[rev-vdW-DF2] reaction Mo((CH3)3CN)2(N(CH3)2)2(NH3)* → Mo((CH3)3CN)2(N(CH3)2)(NH3)* + N(CH3)2* on Mo/N-terminated β-Mo2N(001) (remark: the program warned about an electronic state): breaking Mo-N bond distance at the TS = 3.66 angstrom, magnitude of the TS imaginary frequency with the slab atoms held fixed = 119 cm-1, total net Bader charge of the adsorbed species in the TS geometry = -1.42 e, ZPE difference between transition state and initial state = -0.07 eV